DFT results

According to r2SCAN, RbH<sub>3</sub> (R3m) has an electron mass (in the ab plane) of 1.9 m_e and an electron mass (along c) of 0.61 m_e.

According to r2SCAN, MnRh<sub>4</sub>In<sub>3</sub> (P4/mmm) has an interband ε2 (0.5 eV) of 28, an interband ε2 (0.75 eV) of 26, an interband ε2 (1 eV) of 29, an interband ε2 (1.25 eV) of 25, an interband ε2 (1.5 eV) of 21 and an interband ε2 (2 eV) of 19.

According to r2SCAN, CaAg<sub>2</sub>Ga<sub>5</sub> (Immm) has a field gradient Vzz (Ca) of 0.79 ×10²¹ V/m², a field gradient's asymmetry (Ca) of 0.98, a quadrupole coupling size (Ca) of 0.775 MHz, a highest NQR line (Ca) of 0.149 MHz, a field gradient Vzz (Ag) of 4.60 ×10²¹ V/m² and a field gradient's asymmetry (Ag) of 0.11.

According to r2SCAN, SrRhGa (P4/nmm) has a shear modulus of 29.3 GPa, a Young's modulus of 70.8 GPa, a Poisson ratio of 0.21, a density of 6.02 g/cm³, a hydrostatic bulk modulus of 33.4 GPa and a universal anisotropy index of 1.5.